First-principles data

compound	symmetry	case	method	remark	result
Cd2MnSiO6	Fm-3m	-	r2SCAN	not the ground state; doubtful: it includes the strain energy of another functional's geometry	formation energy per atom -1.80 eV/atom
ordered Hf0.5Zr0.5O2	#115	-	LDA	doubtful	harmonic average of the effective mass of holes over crystal directions 1.581 m0
PbSiGe2	#156	-	PBE	-	cell volume per atom 27.6 A^3/atom
double perovskite Ba2YNbO6	-	under uniaxial strain of -1.5% in the [111] direction	MACE-MPA-0 (machine-learned potential)	-	lowest zone-center optical phonon frequency (negative if imaginary) -98.89 cm-1